r²SCAN+rVV10//rev-vdW-DF2 predicts that the reaction MoCp2Cl2* + Zn* → MoCp2Cl* + ZnCl* on Mo(110) (remark: the same calculation in rev-vdW-DF2 missed its lab check; the path may rise further; the barrier may be far too high, as the path may not begin at the reactant's lowest pose; only an estimate, as no saddle converged) has an activation energy relative to the separately adsorbed reactants of 2.53 eV. r²SCAN+rVV10//rev-vdW-DF2 predicts that the NH* + O* -> OH* + N* step on the Ni(111) slab (remark: the same calculation in rev-vdW-DF2 missed its lab check) has an activation energy relative to the separately adsorbed reactants of 1.57 eV. rev-vdW-DF2 gives the elementary step IrCl(CO)$_3$* + B* → Ir(CO)$_3$* + BCl* on Ir(111) (remark: this method missed its lab check) an activation energy relative to the separately adsorbed reactants of 0.56 eV. optB88-vdW//rev-vdW-DF2 gives the elementary step CH$_2$CO* + O* → CHCO* + OH* on Co(0001) (remark: the same calculation in rev-vdW-DF2 missed its lab check) an activation energy relative to the separately adsorbed reactants of 1.11 eV. rev-vdW-DF2 gives RhCl(CO)$_2$* + H* → Rh(CO)$_2$* + HCl* on Rh(111) (6.0 H/nm² precoverage) (1.01 nm² cell) (remark: this method missed its lab check on clean surfaces' barriers; only an estimate, as no saddle converged) an activation energy relative to the separately adsorbed reactants of 1.65 eV. r²SCAN+rVV10//rev-vdW-DF2 predicts that the reaction Ru(CH2CHCH2)2(cod)* + O* → Ru(CH2CHCH2)(CH2CCH2)(cod)* + OH* on Ru(0001) (cod: 1,5-cyclooctadiene) (remark: the same calculation in rev-vdW-DF2 missed its lab check) has an activation energy relative to the separately adsorbed reactants of 1.46 eV. r²SCAN+rVV10//rev-vdW-DF2 gives the reaction H2O* + Cl* → HCl* + OH* on Ru/Si-terminated CsCl-type RuSi(110) (remark: the same calculation in rev-vdW-DF2 missed its lab check) an activation energy relative to the separately adsorbed reactants of 0.70 eV. r²SCAN+rVV10//rev-vdW-DF2 gives the reaction H$_2$* + Br* → HBr* + H* on Si-terminated Mo$_3$Si(110) (remark: the same calculation in rev-vdW-DF2 missed its lab check) an activation energy relative to the separately adsorbed reactants of 1.23 eV. optB88-vdW//rev-vdW-DF2 predicts that the reaction Al(C2H5)2* + ScCl3* → Al(C2H5)2Cl* + ScCl2* on Al/Sc-terminated Al3Sc(111) (remark: the same calculation in rev-vdW-DF2 missed its lab check; a lower path, on which other bonds change too, may exist; only an estimate, as no saddle converged) has an activation energy relative to the separately adsorbed reactants of 1.00 eV. optB88-vdW//rev-vdW-DF2 predicts that the reaction MoF* + H* → Mo* + HF* on Mo/N-terminated β-Mo2N(001) (remark: the same calculation in rev-vdW-DF2 missed its lab check; the saddle is only one stage's, and another may be higher; DFT didn't follow the whole path) has an activation energy relative to the separately adsorbed reactants of 2.28 eV. optB88-vdW//rev-vdW-DF2 predicts that the reaction Ru(Me-amd)2* + H* → Ru(Me-amd)* + HMe-amd* on Al-terminated RuAl(100) (HMe-amd: N,N'-dimethylacetamidine, Me-amd: N,N'-dimethylacetamidinate) (remark: the same calculation in rev-vdW-DF2 missed its lab check; only an estimate, as no saddle converged) has an activation energy relative to the separately adsorbed reactants of 2.04 eV. r²SCAN+rVV10//rev-vdW-DF2 gives the elementary step CH$_3$N(CH$_2$)CH$_3$* + O* → CH$_3$N(CH)CH$_3$* + OH* on W(110) (remark: the same calculation in rev-vdW-DF2 missed its lab check) an activation energy relative to the separately adsorbed reactants of 1.42 eV. optB88-vdW//rev-vdW-DF2 predicts that the reaction MoF5* + Si* → MoF4* + SiF* on Si-terminated hexagonal MoSi2(10-11) (remark: the same calculation in rev-vdW-DF2 missed its lab check; the surface itself rearranges; further bonds break past the saddle) has an activation energy relative to the separately adsorbed reactants of 0.89 eV.